First-principles data

Formula; Space group; Method; Volume [Å³ per atom]
CaCu3Si2; C2/m; PBEsol; 15.5